First-principles data

tetragonal Pd3Ti5 (110) surface [P4/mmm], t_film = 6.1 Å / HSE06 / electron work function: 3.9 eV
tetragonal GaNi7As2 (100) surface [I4/mmm], t_film = 3.6 Å / BEEF-vdW (remark: doubtful: the cells may differ in a second way, such as a distortion that only some of them made, so their differences needn't come from the stated change) / electron work function: 4.8 eV
tetragonal AuNiPdTi (100) surface [I-4m2], t_film = 5.8 Å / HSE06 / electron work function: 4.4 eV
SnAg4Se5, (001)-oriented slab, thickness ~8 Å, Ti replacing the outermost Sn atoms / LDA / electron work function: 5.9 eV
B2 AlPt (110) surface [Pm-3m], t_film = 4.3 Å / vdW-DF-cx / electron work function: 5.1 eV
Ba2Pt4InSn [P-3m1], (10-10) surface, 8.0 Å film / r²SCAN+SOC / electron work function: 3.5 eV
TiPo [P63/mmc], (11-20) surface, 5.6 Å film / LDA / electron work function: 4.0 eV
Ag7Al3 [P-1], (001) surface, 14.0 Å film / r2SCAN / electron work function: 4.2 eV